Computed values

With r2SCAN+D4, we obtain for Cu4SI2 (space group P21) a D_calc of 5.87 g/cc and a signed distance to the hull of all other phases (positive above) of 39 meV/atom.
With DFT-r2SCAN, we obtain for triclinic Cs₉Mo₆Re₅O₄₀ (space group P1) (no spin) a D_calc of 4.44 g/cc.
As measured, ThTe (CsCl type, Pm-3m) has a density of 10.63 g/cm³ (X-ray density). With DFT-r2SCAN, we obtain for cubic ThTe (space group Fm3̄m) a D_calc of 9.46 g/cc, a signed distance to the hull of all other phases (positive above) of 75 meV/atom, a cohesive energy (E_coh) of 5.27 eV/atom and an electronic DOS g(EF) of 0.81 per eV per atom.
With r2SCAN+rVV10, we obtain for rhombohedral YInS₂ (space group R3̄m) a D_calc of 4.39 g/cc, a signed distance to the hull of all other phases (positive above) of 65 meV/atom and a cohesive energy (E_coh) of 4.91 eV/atom.